DFT results

Ti<sub>2</sub>Ta<sub>5</sub>Ga<sub>3</sub>C<sub>4</sub> (space group No. 166) by r2SCAN => formation energy -0.7 eV per atom
ThOF2 (space group C2/m) by r2SCAN => net spin moment 0.0 μB per atom
Ti<sub>2</sub>Cu<sub>3</sub>Al (space group No. 194), without spin polarization by r2SCAN => formation energy -0.2 eV per atom
ScAuAl (space group No. 190) by r2SCAN => shear modulus 54.6 GPa, E 142 GPa
HfGa3 (space group Pm-3m) by PBE => net spin moment 0.0 μB per atom
VRe<sub>3</sub>C (space group No. 194) by r2SCAN => net spin moment 0.0 μB per atom
TlScTe<sub>2</sub> (space group No. 166) by PBE => V/N 32 A^3/atom
TaIrSn (space group No. 216) by r2SCAN => net spin moment 0.0 μB per atom